amorphous multicomponent oxide with In, Ga and Zn cations in a mole ratio of 1:1:2, Zn atom (neighbours O at 1.93, 1.97 and 2.01 Å; H at 1.65 Å; nearest metal Zn at 2.77 Å; 1.65 Å from the defect) at interstitial H (charge -1; as H on metal; nearest metals Zn at 1.6 Å, Ga at 1.7 Å, Ga at 3.5 Å, In at 3.5 Å and In at 3.6 Å)
functional: r2SCAN ΔSCF
remark: not checked against measurements; a learned potential made the glass; usually not the lowest form at this charge; without the cell's charged background, about 0.2 eV higher per unit of positive charge
core-level Zn 2p binding-energy shift (relative to its element's mean in the defect-free film): -0.15 eV

bare (-111)-oriented monoclinic HfO2 surface, one impact of a neutral 5 eV H atom, normal incidence, impact line 0.80 Å from an O atom 1.2 Å below the top and 1.59 Å from a Hf atom 1.2 Å below the top, slab at 0 K
functional: r2SCAN molecular dynamics
remark: one trajectory, not a mean
greatest depth of the H (below the host's highest atom, negative above it): 3.75 Å
closest approach of the projectile to any Hf atom: 1.40 Å
closest approach of the projectile to any O atom: 0.85 Å

a-SiO2 surface at a coverage of 4.1 OH/nm², band of the skeletal bend at CH bonded to two C and Hf (mixed with the skeletal bend at Hf bonded to five C and three O; bend of CH bonded to two C and Hf; 2 modes per cell) at the reacting site after the step O-H* + (O)2Hf(C5H5)(NMe2)* → (O)3Hf(C5H5)* + HNMe2 (earlier: HfCp(NMe2)3 binds at O-H and loses NMe2 as HNMe2, then the grafted group loses NMe2 as HNMe2 to another O-H), slab model with a cell area of 1.5 nm²
functional: rev-vdW-DF2
remark: not checked against measurements; one small patch, and a learned potential made the glass; the product may have lower forms
infrared intensity (per cell, field normal to the surface): 1.1 km/mol

W(CH3O)Cl4 + CH3OH → W(CH3O)2Cl3 + HCl (gas-phase protonolysis)
functional: ωB97M-V//ωB97X-D3(BJ)
Eckart tunneling factor at the highest transition state (100 °C): 1
Eckart tunneling factor at the highest transition state (200 °C): 1
Eckart tunneling factor at the highest transition state (300 °C): 1
Eckart tunneling factor at the highest transition state (400 °C): 1

TaSi2 in P6222, B trapped at a vacancy of Si, B next to 7 Si and 5 Ta, including the vacancy's formation, B taken from α-rhombohedral B, removed Si referred to the pure element
functional: PBEsol on rescaled r2SCAN geometries
remark: not checked against measurements
solution energy (without zero-point energy): 1.55 eV

amorphous multicomponent oxide with In, Ga and Zn cations in a mole ratio of 2:1:3, O atom (bonded to 2 In and 2 Zn; 3.07 Å from the defect) at interstitial H (charge -1; as a hydroxyl; nearest metals In at 2.5 Å, In at 2.5 Å, Zn at 2.9 Å, In at 2.9 Å and Zn at 3.0 Å)
functional: HSE06 on r2SCAN geometries
remark: such values missed their lab check; a learned potential made the glass; metals trap two of the electrons, and in HSE06 such forms are almost never as stable as charge +1; includes a lasting rearrangement of the glass
quadrupole coupling C_Q of ¹⁷O: -2.78 MHz

cubic ordered Mg0.25Zn0.75Se in P-43m, Na at the Zn position (Na_Zn), alloy with ordered site occupancies
functional: r2SCAN with HSE06 band edges
remark: a further charge may be stable; this method missed its lab check
highest stable charge: 0.00 e
lowest stable charge: -1 e

reaction MoH2(EtCp)2* → MoH2(cyclo[C(CH2CH2)CHCHCHCH])(EtCp)* + H* on Mo(110)
functional: optB88-vdW//rev-vdW-DF2
remark: the same calculation in rev-vdW-DF2 missed its lab check; an adsorbate's ring lies on the surface, and has nearly left its metal; it probably has a faster way to split
activation barrier from the adsorbed reactant: 0.79 eV